HfSnGe2O8 (Imm2, #44) by PET-MAD-S 1.6 (machine-learned potential) => Voigt–Reuss–Hill shear modulus 108.7 GPa, E_Hill 279.3 GPa, Poisson's ratio ν_H in the Hill approximation 0.285, polycrystalline longitudinal elastic wave velocity v_l 7.049 km/s, v_t (polycrystal) 3.864 km/s, Debye temperature derived from elastic moduli 579.4 K
delafossite silver indium oxide (R-3m, #166) by DFT (PBEsol) => Voigt–Reuss–Hill shear modulus 31.48 GPa, E_Hill 87.06 GPa, elastic tensor component C11 170.9 GPa, elastic tensor component C12 73.22 GPa, elastic tensor component C13 90.64 GPa, elastic tensor component C33 317.3 GPa
LiLuZn (P-62m, #189) by SevenNet-l3i5 (machine-learned potential) => Voigt–Reuss–Hill shear modulus 17.59 GPa, E_Hill 47.35 GPa, elastic tensor component C11 67.95 GPa, elastic tensor component C12 39.72 GPa, elastic tensor component C13 43.25 GPa, elastic tensor component C33 74.21 GPa
Cu2CdSnSTe3 (Cm, #8) by PET-OMat-S (machine-learned potential) => Voigt–Reuss–Hill shear modulus 18.67 GPa, E_Hill 49.50 GPa, highest Gamma-point phonon wavenumber of the calculated cell 272.2 cm-1, Poisson's ratio ν_H in the Hill approximation 0.326, polycrystalline longitudinal elastic wave velocity v_l 3.578 km/s, v_t (polycrystal) 1.819 km/s
Ca2RhNiZn (Imm2, #44) by PET-OMat-S (machine-learned potential) => Voigt–Reuss–Hill shear modulus 28.58 GPa, E_Hill 74.95 GPa, Poisson's ratio ν_H in the Hill approximation 0.311, polycrystalline longitudinal elastic wave velocity v_l 4.517 km/s, v_t (polycrystal) 2.365 km/s, Debye temperature derived from elastic moduli 290.4 K
Mg2Hf3GeO10 (Cm, #8) by MACE-MPA-0 (machine-learned potential) => Voigt–Reuss–Hill shear modulus 61.24 GPa, E_Hill 159.0 GPa, highest Gamma-point phonon wavenumber of the calculated cell 695.5 cm-1, mixing energy relative to MgGe2O5 and MgHf2O5 in the Cmcm structure 28.46 meV per atom, Poisson's ratio ν_H in the Hill approximation 0.298, polycrystalline longitudinal elastic wave velocity v_l 5.712 km/s
K2CaIBr3 (Cm, #8) by SevenNet-l3i5+D3(BJ) (machine-learned potential) => Voigt–Reuss–Hill shear modulus 8.98 GPa, E_Hill 23.09 GPa, highest Gamma-point phonon wavenumber of the calculated cell 195.6 cm-1, mixing energy relative to K2CaBr4 and K2CaI4 in the C2/m structure -6.227 meV per atom, Poisson's ratio ν_H in the Hill approximation 0.285, polycrystalline longitudinal elastic wave velocity v_l 2.979 km/s
Be2SnGeP4 (I-4, #82) by PET-OMAD-S (machine-learned potential) => Voigt–Reuss–Hill shear modulus 50.00 GPa, E_Hill 124.0 GPa, elastic tensor component C11 127.1 GPa, elastic tensor component C12 55.77 GPa, elastic tensor component C13 55.65 GPa, elastic tensor component C33 128.6 GPa
Hg3Zn3S5Se (P3m1, #156) by PET-OMAD-S (machine-learned potential) => Voigt–Reuss–Hill shear modulus 21.67 GPa, E_Hill 58.38 GPa, elastic tensor component C11 89.27 GPa, elastic tensor component C12 50.17 GPa, elastic tensor component C13 44.44 GPa, elastic tensor component C33 117.2 GPa
Sc2IrAg (P4/mmm, #123) by MACE-MPA-0 (machine-learned potential) => Voigt–Reuss–Hill shear modulus 40.30 GPa, E_Hill 107.5 GPa, elastic tensor component C11 182.7 GPa, elastic tensor component C12 59.96 GPa, elastic tensor component C13 85.84 GPa, elastic tensor component C33 139.8 GPa
CoSb2 (I4/mcm) by MACE-MPA-0 (machine-learned potential) => Voigt–Reuss–Hill shear modulus 26.09 GPa, E_Hill 72.54 GPa, elastic tensor component C11 171.4 GPa, elastic tensor component C12 86.92 GPa, elastic tensor component C13 79.91 GPa, elastic tensor component C33 156.7 GPa
MgTaIr2 (I4/mmm) by PET-OMat-S (machine-learned potential) => Voigt–Reuss–Hill shear modulus 106.0 GPa, E_Hill 273.7 GPa, elastic tensor component C11 326.6 GPa, elastic tensor component C12 167.8 GPa, elastic tensor component C13 155.8 GPa, elastic tensor component C33 357.7 GPa
Ta3NbMo3Pt (Pmmm, #47) by MACE-MPA-0 (machine-learned potential) => Voigt–Reuss–Hill shear modulus 89.09 GPa, E_Hill 239.6 GPa, highest Gamma-point phonon wavenumber of the calculated cell 237.2 cm-1, mixing energy relative to Nb4Mo3Pt and Ta4Mo3Pt in the Pmmm structure 1.948 meV per atom, Poisson's ratio ν_H in the Hill approximation 0.345, polycrystalline longitudinal elastic wave velocity v_l 5.227 km/s
PdCoO2 delafossite by PET-OMAD-S (machine-learned potential) => Voigt–Reuss–Hill shear modulus 86.30 GPa, E_Hill 229.5 GPa, elastic tensor component C11 325.8 GPa, elastic tensor component C12 131.3 GPa, elastic tensor component C13 146.9 GPa, elastic tensor component C33 590.4 GPa
HfGe2TiO8 (Cmmm) by PET-OMAD-S (machine-learned potential) => Voigt–Reuss–Hill shear modulus 112.5 GPa, E_Hill 288.4 GPa, Poisson's ratio ν_H in the Hill approximation 0.282, polycrystalline longitudinal elastic wave velocity v_l 7.466 km/s, v_t (polycrystal) 4.114 km/s, Debye temperature derived from elastic moduli 625.4 K
thallium(I) nitrate (R3m, #160) by DFT (PBEsol) => Voigt–Reuss–Hill shear modulus 5.06 GPa, E_Hill 13.84 GPa, elastic tensor component C11 39.71 GPa, elastic tensor component C12 20.91 GPa, elastic tensor component C13 14.95 GPa